Crystal & Method & Remark & Result \\
\hline
the reaction MoOF4* + H* → MoOF3* + HF* on Mo(110) & harmonic transition-state theory on r2SCAN+rVV10//rev-vdW-DF2 & the same calculation in rev-vdW-DF2 missed its lab check on barriers; the saddle is only one stage's, and another may be higher; DFT didn't follow the whole path & log10 of the forward reaction rate per site in s⁻¹ at unit coverages and 200 °C -3.4; log10 of the forward reaction rate per site in s⁻¹ at unit coverages and 300 °C -0.5; log10 of the forward reaction rate per site in s⁻¹ at unit coverages and 400 °C 1.5; log10 of the backward rate constant in site⁻¹ s⁻¹ at 300 °C and unit coverages 9.5 \\
CH3CH(CH3)CH2CH(CH3)CH3(ads) → CH3CH(CH3)CH2C(CH3)CH3(ads) + H(ads) on the Ru(0001) surface & harmonic transition-state theory on RPBE//rev-vdW-DF2 & the reactant is unbound in this method, so this means little & base-10 logarithm of the forward reaction rate constant in s⁻¹ at 200 °C 0.2; base-10 logarithm of the forward reaction rate constant in s⁻¹ at 300 °C 2.3; base-10 logarithm of the forward reaction rate constant in s⁻¹ at 400 °C 3.8 \\